Computed values

| Compound | Space group | System | Method | Remark | Result |
|---|---|---|---|---|---|
| U2Ni2In(100) slab | P4/mbm | 11.2 Å thin film | PBEsol | doubtful | density of states within about 0.2 eV of the Fermi level 2.248 states/eV per atom; spin polarisation near the Fermi level 32.04 %; largest spin moment on one atom 2.095 μB |
| Cd2Zn2SSe3 | P3m1 | - | r²SCAN | - | lattice constant a 4.112 Å; lattice constant c 13.59 Å |